Na2PtC2 (P-3m1); HSEsol; calculated smallest valence-to-conduction band gap at the same k-point 0.855 eV